Computed values

TASK predicts that monoclinic O5RuW (space group C2/c) has a calculated energy gap of 0.00 eV. PBEsol gives tetragonal Ir3Ru2 (space group I4/mmm) an atomic volume of 13.8 Å³/atom. r²SCAN predicts that tetragonal HfO6Pb2Sr (space group P4mm) has a CBM effective mass of 0.25 m0. PET-OMAD-S (machine-learned potential) predicts that orthorhombic La3Pb4Pd4 (space group Immm) (remark: doubtful: it relaxed to a cell whose proportions differ from the given one's by over 8%) has an atomic volume of 24.3 Å³/atom.